{"compound": "Cu2O(100) with 5.6 bridging OH per nm² (a model of copper's native oxide)", "system": "bis(cyclopentadienyl)dihydridomolybdenum adsorbed, 1.43 nm² cell", "method": "r2SCAN+rVV10", "remark": "not checked against measurements", "molecular adsorption energy (negative if bound) [eV]": -1.07}
{"compound": "the reaction TaHBr4* → TaBr4* + H* on Al-terminated Al3Ta(110)", "method": "harmonic transition-state theory on optB88-vdW//rev-vdW-DF2", "remark": "the same calculation in rev-vdW-DF2 missed its lab check on barriers", "log10 kf(200 °C) in s⁻¹": 7.5, "log10 kf(300 °C) in s⁻¹": 8.5, "log10 kf(400 °C) in s⁻¹": 9.1, "log10 kb (s⁻¹ per site, unit coverages) at 300 °C": 8.4}
{"compound": "free-standing rutile (P42/mnm) TiO2(100) slab with 3 cation layers", "system": "bare", "method": "r2SCAN+rVV10", "remark": "not checked against measurements", "diagonal component of the surface stress tensor along the 2.95 Å cell edge (tension positive) [N/m]": 2.40, "transverse surface stress (90° to the 2.95 Å cell axis, tensile > 0) [N/m]": -1.00, "abs. shear surface stress (along the 2.95 Å cell axis) [N/m]": 0.05}
{"compound": "aqueous cleavage of the Zn-O bond of Zn(OH)(H2O)2-OZn(OH)(H2O)2 (a cluster model of an oxide of In, Ga, Zn or Sn, such as IGZO or ITO) by F⁻", "system": "3 further explicit waters, etchant at 1 mol/L, a path on which the metal first binds the new group", "method": "ωB97M-V/C-PCM//B3LYP-D4", "remark": "this method missed its lab check; the change with temperature is unreliable; the metal has fewer neighbors than in many solids, so may react far more easily than its film; the metal may hold too few waters; ωB97M-V's barriers on metals are below measured ones; forms with a further bridge, which can be much lower, were left out", "log10 of the reaction rate per bond in 1/s from the Eyring equation at 80 °C with 1 M etchant": 7.5}
{"compound": "amorphous InGaZnO4 quenched at 270 K/ps", "system": "O atom (bonded to 1 In, 1 Ga and 1 Zn; 2.85 Å from the defect) at an O vacancy holding one H (charge +1; as H on metal; the missing O was bonded to 2 In and 2 Zn; nearest metals Zn at 1.8 Å, Zn at 1.8 Å, In at 2.6 Å, In at 2.7 Å and Ga at 2.8 Å)", "method": "DFT-r2SCAN", "remark": "such values missed their lab check; a learned potential made the glass; the sign means little, as η is near 1", "¹⁷O QCC (C_Q) [MHz]": -5.56, "asymmetry parameter η of the electric field gradient tensor": 0.92}
{"compound": "clean (110) surface of tungsten", "system": "reaction Ru(PhEt)(Et-chd) → C16H21Ru* + H* (by C-H scission; Ru(PhEt)(Et-chd) = (1-ethyl-1,4-cyclohexadiene)(ethylbenzene)ruthenium), 1.13 nm² cell, gas at 10 Pa", "method": "transition-state theory on r2SCAN+rVV10", "remark": "this method missed its lab check on sticking probabilities; crowded by its periodic images; the adsorbed molecule has a nearly broken bond", "Arrhenius activation energy of the reaction from the adsorbed state at 250 °C [eV]": 0.32, "log10 of the prefactor of the reaction from the adsorbed state in s⁻¹ at 250 °C": 13.9, "log10 of the forward rate constant from the adsorbed state (s⁻¹) at 250 °C": 10.8}
{"compound": "an O vacancy in amorphous In-Zn oxide (In:Zn = 1:5)", "system": "24 sampled sites that can trap electrons, Fermi level at the conduction band minimum", "method": "DFT-r2SCAN", "remark": "a learned potential made the glass; not checked against measurements", "fraction of sites where charge state +2 has the lowest formation energy [%]": 100}
{"compound": "adlayer of Cp on Si-terminated tetragonal MoSi2(112)", "system": "1.65 nm² cell", "method": "rev-vdW-DF2", "electron work function at a surface coverage of 0.6 nm⁻² [eV]": 4.34, "Δq_Bader per adsorbate (mean, negative for electron gain) at 0.6 nm⁻² [e]": -1.58, "electron work function at a surface coverage of 1.2 nm⁻² [eV]": 4.16, "Δq_Bader per adsorbate (mean, negative for electron gain) at 1.2 nm⁻² [e]": -1.62, "electron work function at a surface coverage of 1.8 nm⁻² [eV]": 4.27, "Δq_Bader per adsorbate (mean, negative for electron gain) at 1.8 nm⁻² [e]": -1.27}
{"compound": "HZO", "space_group": "Pc, no. 7", "system": "carbon atom occupying an oxygen lattice site next to a silicon atom occupying a hafnium lattice site, polar orthorhombic phase, Hf and Zr in alternate (001) planes, charge +4, at a 4-fold site of O, C1 symmetry, local vibrational mode: the 3rd highest of 5, mainly a stretch of O-Si", "method": "RPBE at r2SCAN's lattice", "remark": "its lab check passed, but had no case like this", "wave number within the harmonic approximation [cm⁻¹]": 883}
{"compound": "β-Si3N4(0001) surface with 6.0 NH2/nm² and 6.0 NH/nm²", "system": "reaction N-H* + WCl5 → N-WCl4* + HCl (first ligand exchange), 1.50 nm² cell", "method": "transition-state theory on HSE06-D3(BJ)//r2SCAN+rVV10", "remark": "r2SCAN+rVV10 missed its lab check on barriers; a lower path may exist", "log10[k(100 °C)/s⁻¹], starting from an intermediate": 5.7, "log10[k(200 °C)/s⁻¹], starting from an intermediate": 7.1, "log10[k(300 °C)/s⁻¹], starting from an intermediate": 8.0, "log10[k(400 °C)/s⁻¹], starting from an intermediate": 8.7}
{"compound": "the gas-phase ion-pair formation e⁻ + Ga(CH2Ph)Cl2 → Ga(CH2Ph)Cl⁺ + Cl⁻ + e⁻", "method": "PBE0-D3(BJ)//ωB97X-D3(BJ)", "remark": "not checked against measurements", "0 K thermochemical threshold energy [eV]": 7.46}
{"compound": "alpha-quartz silicon dioxide", "system": "fluorine atom occupying an oxygen lattice site next to a silicon monovacancy, in its lowest form at each charge", "method": "DD-r2SCAN", "remark": "the supercell may bias an open shell's anisotropy; not checked against measurements", "slope of the defect formation energy versus biaxial strain in the (001) plane (tensile positive) for charge state 0 [meV/%]": -64, "lowest slope of formation energy vs. tensile strain among defect orientations, uniaxial stress along [100], charge 0 [meV/%]": -46, "strain sensitivity of the defect formation energy under [100] uniaxial tensile stress, signed maximum over orientations (q = 0) [meV/%]": 5}
{"compound": "Rh(acac) adsorbed on Rh(111) precovered with 2.5 I per nm²", "system": "1.57 nm² cell, acac: acetylacetonate", "method": "r2SCAN+rVV10//rev-vdW-DF2", "remark": "the same calculation in rev-vdW-DF2 missed its lab check on clean surfaces; the slab's lower magnetic state isn't used; the clean surface's cell may differ in width", "change in adsorbate binding energy from the clean surface (positive = weakened, negative = strengthened) [eV]": -0.25}
{"compound": "gaseous PtOF⁺", "system": "triplet, cation of: fluorooxoplatinum", "method": "r2SCAN-D4//ωB97X-D3(BJ)", "remark": "the singlet is spin-contaminated, so the true gap is probably about twice this", "Eel(S = 0) − Eel(S = 1) [eV]": 0.09}
{"compound": "gas-phase reaction HfF4(SMe2) → HfF4 + Me2S", "method": "a collision-limit estimate on CCSD(T)//PBE0-D3(BJ)", "remark": "not checked against measurements", "upper-limit estimate of log10(k∞ / s⁻¹) at T = 200 °C": 9.4, "upper-limit estimate of log10(k∞ / s⁻¹) at T = 300 °C": 10.8, "upper-limit estimate of log10(k∞ / s⁻¹) at T = 400 °C": 11.8}
{"compound": "a-InZnO (In:Zn = 1:2)", "system": "O atom (of a hydroxyl; neighbours Zn at 2.04 Å (which has 4 O), In at 2.17 Å (6 O), In at 2.24 Å (5 O); H at 0.979 Å; 0.98 Å from the defect) at interstitial H (charge +1; as a hydroxyl; nearest metals Zn at 2.5 Å, In at 2.5 Å, In at 2.7 Å, In at 2.7 Å and In at 2.8 Å)", "method": "LAK on r2SCAN geometries", "remark": "such values missed their lab check; a learned potential made the glass", "¹⁷O QCC (C_Q) [MHz]": -6.15, "asymmetry parameter η of the electric field gradient tensor": 0.33}
{"compound": "reaction Al(N(CH3)2)2(CH3)* → Al(N(CH3)2)2* + CH3* on Al-terminated γ-TiAl(110)", "method": "harmonic transition-state theory on RPBE//rev-vdW-DF2", "remark": "the saddle has no imaginary mode on a rigid slab", "log10 kf(200 °C) in s⁻¹": 5.4, "log10 kf(300 °C) in s⁻¹": 6.7, "log10 kf(400 °C) in s⁻¹": 7.7, "log10 kb (s⁻¹ per site, unit coverages) at 300 °C": 5.9, "log10 γ at 300 °C, γ = reaction probability per gas-surface collision": -3.9}
{"compound": "initially bare TiN(100), after adsorbing 11.2 Br per nm²", "system": "removal of one surface atom as TiBr4(g), 0.71 nm² cell", "method": "rev-vdW-DF2//r2SCAN+rVV10", "remark": "not checked against measurements; a rebuilt layer, which a real surface needn't reach; an upper bound", "E_removal (easiest site found, any ligands from the surface) [eV]": 0.35}
{"compound": "tantalum disilicide", "space_group": "P6222, no. 180", "system": "platinum atom occupying a tantalum lattice site", "method": "r2SCAN + defect scattering theory", "remark": "not checked against measurements", "direction-averaged residual resistivity per atomic percent in the dilute limit [μΩ cm per at.%]": 83.2, "dilute-limit defect resistivity per at.% for current along a [μΩ cm per at.%]": 94.4, "specific residual resistivity along the c axis (dilute limit) [μΩ cm per at.%]": 61.0}
{"compound": "Rh at an Ni site in a-Ni60Nb40", "system": "mean over sites", "method": "DFT-r2SCAN", "remark": "not checked against measurements; a learned potential made the glass; only 2 sites gave a value; sites were chosen for an easy hop of the host's atom", "binding energy to a neighboring Ni vacancy (positive = attractive) [eV]": 0.14, "energy barrier for hopping into an adjacent Ni vacancy [eV]": 0.32}
{"compound": "hydroxylated monoclinic HfO2(-111), with 2.3 terminal OH and 2.3 bridging OH per nm²", "system": "band of the bend of OH bonded to two Hf (the higher in wavenumber of 2 such; one mode per cell) at the reacting site before the step O-H* + ZnEt2 → O-ZnEt* + C2H6, 1.3 nm² cell", "method": "r2SCAN+rVV10", "remark": "such values missed their lab check in r2SCAN+rVV10", "wave number (harmonic) [cm⁻¹]": 1089, "harmonic frequency with H replaced by D [cm⁻¹]": 790}
{"compound": "saddle point for the gas-phase MoO2Br2 + CH3OH → MoO(CH3O)(OH)Br2 addition", "system": "singlet path", "method": "ωB97X-D3(BJ)", "imaginary frequency magnitude [cm⁻¹]": 1368, "Hirshfeld fragment charge (first reactant) [e]": -0.02}
{"compound": "clean (110) surface of molybdenum", "system": "MoCl5 adsorbed on a full inhibitor layer of butylamine (bound by BuNH2 → C4H10N* + ½ H2; 5.9 per nm²), less one molecule per cell,, 1.54 nm² cell, gas at 10 Pa", "method": "transition-state theory on optB88-vdW//r2SCAN+rVV10", "remark": "not checked against measurements; it binds more strongly between the inhibitors; the adsorbed precursor is ionized, so this holds only at about one per cell; with estimated vibrations", "log10 θ_mol,eq (fractional, non-reactive) at 400 °C": -0.4}
{"compound": "Si–N bond cleavage in the silicon nitride cluster model Si(NH2)3-NHSiH3 by HF with HCl in aqueous solution", "system": "3 further explicit waters, etchant at 1 mol/L, its parts already together, associative path", "method": "r2SCAN-D4/SMD//B3LYP-D4", "remark": "this method missed its lab check", "ΔG(INT3, adduct) vs. separated reactants at 25 °C [kJ/mol]": -151.5, "free energy of the H-transfer transition state TS4 relative to the isolated reactants at 25 °C [kJ/mol]": -118.8, "free energy of the adduct INT4 relative to the isolated reactants at 25 °C [kJ/mol]": -120.2, "ΔG(TS5) vs. separated reactants (H transfer, 25 °C) [kJ/mol]": -119.8, "Gibbs free energy of the fifth intermediate (adduct) relative to the separated reactants at 25 °C [kJ/mol]": -123.8, "Gibbs energy ΔG of transition state 6 (silicon–nitrogen bond cleavage) at 25 °C referenced to the reactants at infinite separation [kJ/mol]": -97.2}